{"compound": "monoclinic RbK₂Yb₃S₆", "space_group": "C2/m, no. 12", "method": "PBEsol", "remark": "doubtful: a missing or small moment may come from starting with too little spin, or none", "density of electronic states g(E) within roughly 0.4 eV on either side of the Fermi level [states/eV per atom]": 3.142}
{"compound": "Hf2SnSSe5", "space_group": "P3m1", "method": "HSE06+D3", "m_e* [m_e]": 0.43}
{"compound": "orthorhombic BiGa₂AlN₄", "space_group": "Aem2, no. 39", "method": "HSE06", "E − E(I-4 ordering) [meV/atom]": 2.118}
{"compound": "rhombohedral Sc₄RuPd₂Zn", "space_group": "R-3m, no. 166", "method": "r2SCAN", "mean atomic volume [Å³/atom]": 17.6}
{"compound": "trigonal Ba₃SrZn₃F₁₄", "space_group": "P31m, no. 157", "method": "PBEsol", "calculated band gap [eV]": 4.87}
{"compound": "tetragonal MgLa₂CoCu", "space_group": "P4/mmm, no. 123", "system": "lattice parameters set to MgLa₂CoAg values", "method": "PBEsol", "magnetic moment per atom [μ_B/atom]": 0.00}
{"compound": "orthorhombic Ni₂AlB₂", "space_group": "Cmmm, no. 65", "method": "TM", "density of electronic states g(E) within roughly 0.2 eV on either side of the Fermi level [states/eV per atom]": 0.240}
{"compound": "trigonal Ti₆Sc₂N", "space_group": "P-3m1, no. 164", "method": "LDA", "remark": "doubtful: the average over energy may be far from the value at the Fermi level itself, and can even change the other way", "density of electronic states g(E) within roughly 0.2 eV on either side of the Fermi level [states/eV per atom]": 1.161}
{"compound": "tetragonal ordered Ba₀.₂₅Ca₀.₇₅S", "space_group": "P4/mmm, no. 123", "method": "PBEsol", "remark": "doubtful", "directionally averaged hole effective mass (harmonic mean) [m_e]": 0.625}
{"compound": "trigonal ordered Ta₀.₅Nb₀.₅N", "space_group": "P3m1, no. 156", "method": "LAK", "mean atomic volume [Å³/atom]": 13.4}
{"compound": "K3ScH2F4", "space_group": "C2/m", "method": "HSE06", "a-axis length [Å]": 10.85, "unit-cell parameter b [Å]": 6.271, "unit-cell edge length c [Å]": 6.328, "density ρ [g/cm³]": 2.206, "mean distance to the closest neighbouring atom [Å]": 2.210, "∠(a, c) of the conventional cell [degrees]": 122.9}
{"compound": "Zr2Ir2Cu", "space_group": "C2/c", "method": "r2SCAN+rVV10", "remark": "doubtful: it includes the strain energy of another functional's geometry", "E_f [eV atom⁻¹]": -0.64}
{"compound": "triclinic C₂₂H₂₄S₂", "space_group": "P-1, no. 2", "system": "under 2 GPa", "method": "HSEsol", "calculated lowest direct band-gap energy E_dir [eV]": 3.322}
{"compound": "monoclinic HfV₂SnS₈", "space_group": "P2/m, no. 10", "system": "AFM, alternating (001) planes", "method": "SCAN+rVV10", "remark": "doubtful: it includes the strain energy of another functional's geometry", "energy difference E − E_FM (reference initialized as FM) [meV per V atom]": 5.34}
{"compound": "BaSrLaNbO6", "space_group": "Cm", "method": "B1WC", "calculated lowest direct band-gap energy E_dir [eV]": 4.771, "median energy of optical transitions [eV]": 9.318}
{"compound": "tetragonal Ca₅Cd₄Al", "space_group": "P4/mmm, no. 123", "method": "r2SCAN+SOC", "mean atomic volume [Å³/atom]": 27.4}
{"compound": "monoclinic La₇YO₁₂", "space_group": "Pm, no. 6", "system": "biaxially strained by +0.8% in the (001) plane", "method": "PET-OMat-S (machine-learned potential)", "mean atomic volume [Å³/atom]": 15.9}
{"compound": "trigonal FeNiTe", "space_group": "P-3m1, no. 164", "method": "rev-vdW-DF2", "calculated band gap [eV]": 0.00}
{"compound": "triclinic Au₅ScS₄", "space_group": "P-1, no. 2", "system": "lattice parameters set to Au₅AsS₄ values", "method": "r2SCAN", "mean distance to the closest neighbouring atom [Å]": 2.344, "mean bond length between the Sc site and its 6 nearest neighbours [Å]": 2.609}
{"compound": "PdCoNi4", "space_group": "Pmmm", "method": "PBEsol+SOC", "density of electronic states g(E) within roughly 0.2 eV on either side of the Fermi level [states/eV per atom]": 1.325, "largest local spin magnetic moment μ_spin [Bohr magnetons]": 1.776, "highest atom-resolved orbital moment m_L in absolute value [Bohr magnetons]": 0.069}
{"compound": "cubic MnRhCoGe", "space_group": "F-43m, no. 216", "system": "uniaxial strain ∥ [111]: +2%", "method": "LDA", "density of electronic states g(E) within roughly 0.2 eV on either side of the Fermi level [states/eV per atom]": 0.379, "mean Fermi speed [10⁵ m/s]": 4.622, "spin polarization near E_F [%]": 36.12, "largest local spin magnetic moment μ_spin [Bohr magnetons]": 3.270, "MAE (positive for easy axis) [meV/atom]": 0.022, "magnetocrystalline anisotropy constant K (K > 0 for an easy axis) [MJ/m³]": 0.283}
{"compound": "MoMnIrGe", "space_group": "F-43m", "system": "-2% uniaxial strain along [001]", "method": "PBEsol+DMFT", "largest paramagnetic-state d-shell local moment at long times [Bohr magnetons]": 2.728, "max. d-shell μ_inst [Bohr magnetons]": 3.055}
{"compound": "triclinic FeNiPt₂", "space_group": "P-1, no. 2", "method": "PBEsol", "calculated band gap [eV]": 0.00}
{"compound": "monoclinic Li₃Nb₂S₁₁", "space_group": "C2/c, no. 15", "method": "PET-OMAD-S (machine-learned potential)", "E_f [eV atom⁻¹]": -0.76}
{"compound": "cubic AgCu₇", "space_group": "Fm-3m, no. 225", "method": "MACE-MPA-0 (machine-learned potential)", "speed of sound (longitudinal, polycrystalline) [km/s]": 4.547, "transverse acoustic velocity v_T in polycrystalline form [km/s]": 2.245, "θ_D from the mean sound velocity [K]": 320.3}
{"compound": "LaZr2Ge", "space_group": "Cmcm", "method": "MACE-MPA-0 (machine-learned potential)", "mean atomic volume [Å³/atom]": 25.0}
{"compound": "orthorhombic ordered SrSe₀.₂₅Te₀.₇₅", "space_group": "Cmmm, no. 65", "system": "uniaxial strain ∥ [100]: +1.2%", "method": "GLLB-SC", "directionally averaged hole effective mass (harmonic mean) [m_e]": 0.492}
{"compound": "PuGa2", "space_group": "P6/mmm", "system": "+0.75% biaxial strain in the (11-20) plane", "method": "SevenNet-l3i5 (machine-learned potential)", "E(ε) − E(0) [meV/atom]": 1.211, "average in-plane normal stress (+ tensile, − compressive) [GPa]": 1.231}
{"compound": "cubic CSe₂", "space_group": "Pa-3, no. 205", "method": "rev-vdW-DF2", "compression modulus [GPa]": 7}
{"compound": "VMnFeGa", "space_group": "F-43m", "method": "SevenNet-0 (machine-learned potential)", "mean atomic volume [Å³/atom]": 11.9}
{"compound": "rhombohedral Ta₂WCo₉", "space_group": "R3m, no. 160", "system": "biaxially strained by +1.5% in the (10-10) plane, cell otherwise fixed", "method": "PBEsol", "density of electronic states g(E) within roughly 0.4 eV on either side of the Fermi level [states/eV per atom]": 1.028, "E(ε) − E(0) [meV/atom]": 10.22, "average in-plane normal stress (+ tensile, − compressive) [GPa]": 9.406}
{"compound": "cubic Au₃Ge", "space_group": "Pm-3m, no. 221", "method": "LDA", "mean atomic volume [Å³/atom]": 17.1}